DFT results

Crystal & Symmetry & Case & Functional & Remark & Result & observed \\
\hline
(100) Cu3KS2 surface & C2/m, No. 12 & d_slab = 6.6 Å & r²SCAN & - & electron work function 3.3 eV & - \\
ordered Sn0.25Ge0.75 & P-4m2, No. 115 & - & GFN1-xTB (tight binding) & - & incompressibility 69 GPa & - \\
Cu3AuOS & R3m, No. 160 & - & PBE & - & calculated electronic band gap 1.1 eV & - \\
dimanganese antimonide (Mn2Sb) & P4/nmm, No. 129 & (100) face, d_slab = 7.7 Å & LDA & not the ground state; doubtful: the cells may differ in a second way, such as a distortion that only some of them made, so their differences needn't come from the stated change & average DOS within approximately ±0.2 eV of the Fermi level 0.933 states/eV per atom; spin polarization around the Fermi energy -13.16 %; maximum atom-resolved spin moment 3.396 μB & - \\
NbTaNaKO6 & R3m, No. 160 & - & MACE-MPA-0+D3(BJ) (machine-learned potential) & - & enthalpy of formation -2.7 eV atom⁻¹ & - \\
molybdenum (Mo) & - & (111) face, d_slab = 4.6 Å & PBE & - & γ_surf 3.0 J/m2 & Mo (bcc, Im-3m): mean surface energy 2.2 J/m² \\
GaInPSb & Pmm2, No. 25 & - & SevenNet-l3i5 (machine-learned potential) & - & ΔH_mix relative to Ga2PSb (P-4m2) and In2PSb (P-4m2) -3.085 meV/atom & - \\
HgK4AsP & R3m, No. 160 & - & WC & - & average electron effective mass 0.27 m_e & - \\
sulfohalite (Na6S2O8FCl) & - & Pb atom occupying a Na lattice site, 1 of 12 replaced & PBE & doubtful & total magnetic moment per cell 1 μB; maximum atom-resolved spin moment 0.907 μB & - \\
Hf3Se5Te & - & sheet & r²SCAN & - & electron affinity 4.9 eV & - \\
PbTi3 & - & (0001) slab, ca. 10 Å thick, outermost lead exchanged for indium & WC & - & average DOS within approximately ±0.2 eV of the Fermi level 1.317 states/eV per atom; spin polarization around the Fermi energy 11.99 %; maximum atom-resolved spin moment 0.494 μB & - \\
ordered W0.5Mo0.5Te2 & Pm, No. 6 & nanosheet, 1-layer-thick film & PBE+D3(BJ) & - & enthalpy of formation 0.0 eV atom⁻¹ & - \\
Ga3InHg2Se8 & C2, No. 5 & - & PBE & doubtful: it includes the strain energy of another functional's geometry & ΔH_mix relative to HgIn2Se4 (I-4) and HgGa2Se4 (I-4) 4.068 meV/atom & - \\
Rb2AlGaO4 & I-4m2 & - & PBEsol & - & volume 17 A^3/atom & - \\
Ta2LiNaO6 & R3, No. 146 & - & PBEsol & - & arithmetic mean of the Voigt and Reuss shear moduli 81.92 GPa; aggregate Young's modulus Y (VRH) 201.0 GPa; second-order elastic constant C11 230.2 GPa; second-order elastic constant C12 46.91 GPa; second-order elastic constant C13 77.41 GPa; second-order elastic constant C33 242.8 GPa & - \\
Hf2TiC3 & Immm & N substituting for C (site 1 of 2), 16.7% N & PBEsol & - & average DOS within approximately ±0.4 eV of the Fermi level 0.179 states/eV per atom & - \\